Si(CH3)2(NH2)-NHSiH3 + HF2⁻ + NH4⁺ reaction (aqueous, Si-N cleavage, SiCN cluster model), 3 extra explicit H2O, [preassociated etchant] = 1 M, associative mechanism by ωB97M-V/SMD//B3LYP-D4 (remark: this method missed its lab check; probably overstates the barrier, as another protonated group would leave first; ωB97M-V's Si-N barriers are far below those from measured etch rates) => gas-phase electronic part of the Gibbs energy barrier at 25 °C 27.4 kJ/mol, continuum solvation part of the Gibbs energy barrier at 25 °C 14.3 kJ/mol, zero-point part of the Gibbs energy barrier at 25 °C -8.0 kJ/mol, thermal enthalpy part of the Gibbs energy barrier at 25 °C -0.1 kJ/mol, entropic (-TΔS) part of the Gibbs energy barrier at 25 °C -0.4 kJ/mol
hydrolytic splitting of the Ge–Ge bond of the Ge model cluster Ge(GeH3)2(OH)-GeH3 in water with the help of NH3, explicit solvation by 3 further H2O, 1 mol dm⁻³ etchant, by an associative mechanism by ωB97M-V/SMD//B3LYP-D4 (remark: this method missed its lab check; ωB97M-V's barriers for Ge and SiGe are far above those from measured etch rates) => gas-phase electronic part of the Gibbs energy barrier at 25 °C 77.5 kJ/mol, continuum solvation part of the Gibbs energy barrier at 25 °C -13.6 kJ/mol, zero-point part of the Gibbs energy barrier at 25 °C -3.9 kJ/mol, thermal enthalpy part of the Gibbs energy barrier at 25 °C -2.6 kJ/mol, entropic (-TΔS) part of the Gibbs energy barrier at 25 °C 60.5 kJ/mol
the aqueous oxidation of the Si-Si bond of SiH(SiH3)2-SiH3 (a cluster model of silicon) by HO2⁻, 6 further explicit waters, etchant at 1 mol/L, multistep oxidation by ωB97M-V/SMD//B3LYP-D4 (remark: this method missed its lab check) => gas-phase electronic part of the Gibbs energy barrier at 25 °C -76.5 kJ/mol, continuum solvation part of the Gibbs energy barrier at 25 °C 75.8 kJ/mol, zero-point part of the Gibbs energy barrier at 25 °C 9.4 kJ/mol, thermal enthalpy part of the Gibbs energy barrier at 25 °C 1.5 kJ/mol, entropic (-TΔS) part of the Gibbs energy barrier at 25 °C 50.6 kJ/mol
the aqueous cleavage of the Si-O bond of Si(CH3)3-OH (a cluster model of a low-k organosilicate) by acid hydrolysis with H3O⁺, 3 further explicit waters, etchant at 1 mol/L, direct path with no adduct by ωB97M-V/SMD//B3LYP-D4 (remark: this method missed its lab check; a lower path may exist; probably too high, as the hydronium must stay beside the bond) => gas-phase electronic part of the Gibbs energy barrier at 25 °C 7.1 kJ/mol, continuum solvation part of the Gibbs energy barrier at 25 °C 12.6 kJ/mol, zero-point part of the Gibbs energy barrier at 25 °C 4.2 kJ/mol, thermal enthalpy part of the Gibbs energy barrier at 25 °C 4.7 kJ/mol, entropic (-TΔS) part of the Gibbs energy barrier at 25 °C 38.2 kJ/mol
wet-etch cleavage of the Ge–O bond of Ge(GeH3)2(OH)–OGeH3 (Ge native-oxide cluster model) by HF2⁻(aq), explicit solvation by 3 further H2O, 1 mol dm⁻³ etchant, by an associative mechanism by ωB97M-V/SMD//B3LYP-D4 (remark: this method missed its lab check) => gas-phase electronic part of the Gibbs energy barrier at 25 °C -54.0 kJ/mol, continuum solvation part of the Gibbs energy barrier at 25 °C 33.2 kJ/mol, zero-point part of the Gibbs energy barrier at 25 °C 7.8 kJ/mol, thermal enthalpy part of the Gibbs energy barrier at 25 °C 1.6 kJ/mol, entropic (-TΔS) part of the Gibbs energy barrier at 25 °C 53.1 kJ/mol
Si-Ge bond oxidation by H2O2 + F⁻ (aqueous, SiGe cluster model SiH(GeH3)2-GeH3), 3 extra waters included explicitly, relative to the preassociated etchant at 1 M, multistep oxidation path by ωB97M-V/SMD//B3LYP-D4 (remark: this method missed its lab check; ωB97M-V's barriers for Ge and SiGe are far above those from measured etch rates) => gas-phase electronic part of the Gibbs energy barrier at 25 °C -20.4 kJ/mol, continuum solvation part of the Gibbs energy barrier at 25 °C 88.3 kJ/mol, zero-point part of the Gibbs energy barrier at 25 °C -8.3 kJ/mol, thermal enthalpy part of the Gibbs energy barrier at 25 °C 3.1 kJ/mol, entropic (-TΔS) part of the Gibbs energy barrier at 25 °C 47.5 kJ/mol
the aqueous cleavage of the Si-N bond of Si(NHSiH3)(NH2)2-NH2 (a cluster model of silicon nitride) by HF, 3 further explicit waters, etchant at 1 mol/L, associative path by ωB97M-V/SMD//B3LYP-D4 (remark: this method missed its lab check; ωB97M-V's Si-N barriers are far below those from measured etch rates) => gas-phase electronic part of the Gibbs energy barrier at 25 °C -10.9 kJ/mol, continuum solvation part of the Gibbs energy barrier at 25 °C 42.4 kJ/mol, zero-point part of the Gibbs energy barrier at 25 °C -8.4 kJ/mol, thermal enthalpy part of the Gibbs energy barrier at 25 °C 2.0 kJ/mol, entropic (-TΔS) part of the Gibbs energy barrier at 25 °C -5.6 kJ/mol
the aqueous cleavage of the Ge-Si bond of GeH2(OH)-SiH3 (a cluster model of SiGe) by water (helped by H3PO4), 3 further explicit waters, etchant at 1 mol/L, direct path with no adduct by ωB97M-V/SMD//B3LYP-D4 (remark: this method missed its lab check; ωB97M-V's barriers for Ge and SiGe are far above those from measured etch rates) => gas-phase electronic part of the Gibbs energy barrier at 25 °C 128.9 kJ/mol, continuum solvation part of the Gibbs energy barrier at 25 °C -6.5 kJ/mol, zero-point part of the Gibbs energy barrier at 25 °C -3.9 kJ/mol, thermal enthalpy part of the Gibbs energy barrier at 25 °C -1.7 kJ/mol, entropic (-TΔS) part of the Gibbs energy barrier at 25 °C 55.1 kJ/mol